Calculated properties

Within r²SCAN, a (11-20)-oriented ordered CaAuP0.5Sb0.5 surface [P3m1] (t_film = 6.7 Å) (remark: doubtful: it includes the strain energy of another functional's geometry) is found to have a specific surface energy of 0.53 J/m².